First-principles data

* heavily doped CdTe (F-43m) with 3.12% substitution of Te by Cl ([Cl] = 4.5×10²⁰ cm⁻³), periodically repeated neutral impurity, at the pure host's r2SCAN+rVV10 lattice constants, SOC not included: LAK on r²SCAN geometries (remark: the same calculation in HSE06 missed its lab check) Burstein–Moss shift ΔE_BM (undoped host, rigid bands, same electron concentration) 1.079 eV, electron effective mass from the plasma frequency (undoped host, rigid bands, same n) 0.356 m_e, rigid-band unscreened plasma energy of the pristine host at equal electron density 1.32 eV
* InGaZnO4 (R3m) containing 1.4×10²¹ cm⁻³ of Re_Zn defects (11.1% of Zn sites), crystal with Ga layers and Zn layers kept apart, neutral dopants (q = 0) in a periodic array, cell vectors fixed at the undoped r2SCAN lattice, site symmetry 1, no spin-orbit interaction: HSE06 on r²SCAN geometries (remark: this method missed its lab check; another form is close in energy, and other methods may prefer it) Burstein–Moss shift ΔE_BM (undoped host, rigid bands, same electron concentration) 1.341 eV, electron effective mass from the plasma frequency (undoped host, rigid bands, same n) 0.455 m_e, rigid-band unscreened plasma energy of the pristine host at equal electron density 2.03 eV
* GaSb (F-43m) with Be on 1.56% of the Ga sites (2.7×10²⁰ cm⁻³), periodic array of neutral dopants, at the undoped r2SCAN+rVV10 lattice, no spin-orbit coupling: DFT-r2SCAN (remark: the same calculation in HSE06 missed its lab check) increase in the optical absorption threshold energy 0.319 eV, hole optical mass 0.306 m_e, ħω_p 1.11 eV
* Ce-doped MgZnO2 (Pmc2₁), 6.25% Ce_Zn, 1.3×10²¹ cm⁻³, ordered alloy supercell, periodic charge-neutral doping, pristine r2SCAN lattice constants, SOC not included: LAK on r²SCAN geometries (remark: the same calculation in HSE06 missed its lab check) Burstein–Moss shift ΔE_BM (undoped host, rigid bands, same electron concentration) 1.094 eV, electron effective mass from the plasma frequency (undoped host, rigid bands, same n) 0.505 m_e, rigid-band unscreened plasma energy of the pristine host at equal electron density 1.90 eV
* heavily doped InSb (F-43m) with 6.25% substitution of In by Zn ([Zn] = 9.0×10²⁰ cm⁻³), periodically repeated neutral impurity, at the pure host's r2SCAN+rVV10 lattice constants, SOC not included: TASK on r²SCAN geometries (remark: the same calculation in HSE06 missed its lab check) increase in the optical absorption threshold energy 0.626 eV, hole optical mass 0.389 m_e, ħω_p 1.79 eV
* γ-polytype InSe (R3m) where P occupies 2% of the Se sites, dopant density 3.4 × 10²⁰ cm⁻³, layered bulk, q = 0 dopants in a periodic supercell, site adjacent to 3 In on the −z side of its layer, cell fixed at the host r2SCAN+rVV10 lattice, dopant site 3m, spin-orbit coupling not included: r²SCAN on r²SCAN+rVV10 geometries (remark: the same calculation in HSE06 missed its lab check; another form is close in energy, and other methods may prefer it) increase in the optical absorption threshold energy 0.388 eV, hole optical mass 0.496 m_e, ħω_p 0.971 eV
* GaN (P63mc) at a doping level of 1.2×10²¹ cm⁻³ (2.78% substitution of Ga by Ti), periodic charge-neutral dopants, lattice of the undoped crystal from r2SCAN, site point group m, no spin-orbit coupling: DFT-r2SCAN (remark: the same calculation in HSE06 missed its lab check; another form is close in energy, and other methods may prefer it; dopant states pin the Fermi level, so the carrier count is an estimate) Burstein–Moss shift ΔE_BM (undoped host, rigid bands, same electron concentration) 0.595 eV, electron effective mass from the plasma frequency (undoped host, rigid bands, same n) 0.280 m_e, rigid-band unscreened plasma energy of the pristine host at equal electron density 0.981 eV
* hexagonal wurtzite CdS (P6₃mc) containing 2.8×10²⁰ Ga per cm³ on Cd sites, 1.39% of them, periodically repeated neutral impurity, at the pure host's r2SCAN+rVV10 lattice constants, SOC not included: DFT-r2SCAN (remark: the same calculation in HSE06 missed its lab check) Burstein–Moss shift ΔE_BM (undoped host, rigid bands, same electron concentration) 0.768 eV, electron effective mass from the plasma frequency (undoped host, rigid bands, same n) 0.305 m_e, rigid-band unscreened plasma energy of the pristine host at equal electron density 1.12 eV
* heavily doped GaSb (F-43m) with 3.12% substitution of Sb by Te ([Te] = 5.5×10²⁰ cm⁻³), periodically repeated neutral impurity, at the pure host's r2SCAN+rVV10 lattice constants, SOC not included: LAK on r²SCAN geometries (remark: the same calculation in HSE06 missed its lab check) Burstein–Moss shift ΔE_BM (undoped host, rigid bands, same electron concentration) 0.501 eV, electron effective mass from the plasma frequency (undoped host, rigid bands, same n) 0.178 m_e, rigid-band unscreened plasma energy of the pristine host at equal electron density 2.06 eV
* heavily doped CdTe (F-43m) with 3.12% substitution of Cd by Na ([Na] = 4.5×10²⁰ cm⁻³), periodically repeated neutral impurity, at the pure host's r2SCAN+rVV10 lattice constants, SOC not included: DFT-r2SCAN (remark: the same calculation in HSE06 missed its lab check) increase in the optical gap ΔE_g,opt (undoped host, rigid bands, equal hole density) 0.247 eV, optical hole mass with E_F shifted rigidly in the undoped host bands to give the same hole count 0.614 m_e, unscreened intraband plasma energy ħω_p of the dopant-free host with the Fermi level rigidly shifted to the same hole density 1.01 eV
* hexagonal InN (P63mc) in which C substitutes for 1.39% of the In (dopant concentration 4.5×10²⁰ cm⁻³), periodic charge-neutral dopants, lattice of the undoped crystal from r2SCAN, site point group m, no spin-orbit coupling: DFT-r2SCAN (remark: the same calculation in HSE06 missed its lab check) shift of the absorption edge to higher energy in the dopant-free host with the same number of extra electrons in jellium 1.351 eV, optical effective mass of the undoped host with the same number of electrons added in a jellium background 0.334 m_e, unscreened free-carrier plasma energy of the undoped crystal with as many electrons and a uniform neutralising background 1.36 eV
* hexagonal wurtzite CdS (P6₃mc) containing 2.8×10²⁰ Cl per cm³ on S sites, 1.39% of them, periodically repeated neutral impurity, at the pure host's r2SCAN+rVV10 lattice constants, SOC not included: TASK on r²SCAN geometries (remark: the same calculation in HSE06 missed its lab check) Burstein–Moss shift ΔE_BM (undoped host, rigid bands, same electron concentration) 0.664 eV, electron effective mass from the plasma frequency (undoped host, rigid bands, same n) 0.332 m_e, rigid-band unscreened plasma energy of the pristine host at equal electron density 1.07 eV